First-principles data

Ca₂RuH₆ (calcium ruthenium hydride) (space group Fm3̄m, No. 225), (111) slab, slab thickness = 4.1 Å by r2SCAN meta-GGA => surface energy 0.60 J/m²
ScZrTiAl (space group P4/nmm), (100) surface, 6.2 Å film by r2SCAN+SOC => surface energy 1.65 J/m²
BaAg2Al (space group R-3m), (11-20) surface, 11.4 Å film by DFT (PBEsol) => surface energy 0.85 J/m²
Mg-Ga compound Mg₂Ga (space group P6̄2m, No. 189), (101̄0) slab, slab thickness = 18.7 Å by PET-OMat-S (machine-learned potential) => surface energy 0.58 J/m²
Pt-Pd-Cu compound Pt₃Pd₂Cu (space group P3̄m1, No. 164), (101̄0) slab, slab thickness = 4.7 Å by DFT-LDA (remark: doubtful: it includes the strain energy of another functional's geometry) => surface energy 2.41 J/m²
Y-Nb-Ru compound YNb₂Ru₃ (space group P4/mmm, No. 123), (110) slab, slab thickness = 8.9 Å by HSE12 (remark: doubtful: it includes the strain energy of another functional's geometry) => surface energy 2.13 J/m²
β-tungsten monoboride, (100) slab, slab thickness = 4.7 Å by DFT (PBEsol) => surface energy 4.08 J/m²
Ta-Mo compound Ta₅Mo (space group P4/mmm, No. 123), (110) slab, slab thickness = 6.9 Å by PET-OMat-S (machine-learned potential) => surface energy 2.38 J/m²
HfTiV₂N₄ (hafnium titanium vanadium nitride) (space group R3m, No. 160), (112̄0) slab, slab thickness = 4.5 Å by r2SCAN meta-GGA => surface energy 2.59 J/m²
AuBiAs (space group P213), (001) surface, 9.8 Å film by PET-MAD-S 1.6 (machine-learned potential) => surface energy 0.44 J/m²
SrGeOSe₂ (space group P2₁2₁2₁, No. 19), (100) slab, slab thickness = 4.6 Å by SevenNet-l3i5+D3(BJ) (machine-learned potential) => surface energy 0.44 J/m²
Y3AlSe2 (space group Immm), (001) surface, 12.7 Å film by BLYP (remark: doubtful: it includes the strain energy of another functional's geometry) => surface energy 0.69 J/m²